Simulation summary

a shorted capacitor of polar (Pca21) Hf0.5Zr0.5O2 (001) between W(110) electrodes, 8 cation planes thick, ordered alloy, bcc W strained to fit the film, abrupt single-domain model, polarization counted from cubic fluorite, with 1/2 N added for each outermost cation at its top interface, polarized toward the top interface, at the interface that the polarization points away from by r²SCAN+rVV10 (remark: not checked against measurements) → areal density of contacts between oxygen in the film and tungsten in the electrode 18.9 per nm², d_min(O_film–W_electrode) 2.06 Å, average O(film)–W(electrode) bond length 2.18 Å, areal density of contacts between zirconium in the film and tungsten in the electrode 13.9 per nm², d_min(Zr_film–W_electrode) 2.94 Å, average Zr(film)–W(electrode) bond length 3.42 Å